Simulation summary

With rev-vdW-DF2, we obtain for the band of the rock of CH3 bonded to In (the higher in wavenumber of 2 such; 2 modes per cell) at the reacting site after the step Hf-O-H* + InMe3 → Hf-O-InMe2* + CH4 (earlier: HfCl4 binds at O-H and loses Cl as HCl, then H2O replaces the grafted group's Cl with OH, releasing HCl (three times)) on α-cristobalite SiO₂(101) surface with 4.9 single silanol groups per nm² (cell covering 1.6 square nanometres) (remark: not checked against measurements; the product may have lower forms) an IR intensity per cell with the field normal to the surface of 32 km/mol. Calculations on the band of the O-H stretch of hydrogen-bonded OH bonded to two Hf (one mode per cell) at the reacting site before the step O-H* + MoO2Cl2 → O-MoO2Cl* + HCl on HfO₂ (amorphous, surface OH: 6.7 nm⁻²) (cell covering 1.2 square nanometres) with rev-vdW-DF2 (remark: not checked against measurements; one small patch, and a learned potential made the glass) yield an IR intensity per cell with the field normal to the surface of 8.6 km/mol. Calculations on the band of the Al-O stretch of O bonded to two Al and Hf (mixed with the bend of CH bonded to two C; one mode per cell) at the reacting site after the step O-H* + Hf(MeCp)2Me(OMe) → O-Hf(MeCp)2(OMe)* + CH4 on hydroxylated α-Al₂O₃(0001) with a bridging OH density of 15.3 nm⁻² (cell covering 1.4 square nanometres) with DFT (PBEsol) (remark: not checked against measurements; the product may have lower forms; rough, from few k-points) yield an in-plane infrared intensity Ix + Iy per cell of 79 km/mol. Calculations on the band of the bend of SiH bonded to two Ge and Si (the higher in wavenumber of 2 such; one mode per cell) at the reacting site after the step BH3(g) → BH2* + H* (at the two atoms of one dimer (bare Si and bare Si)) on clean Si0.5Ge0.5(001)-2×1 (2.5 nm² cell) with r²SCAN+rVV10 (remark: not checked against measurements; the product may have lower forms) yield an IR intensity per cell with the field normal to the surface of 0.0 km/mol.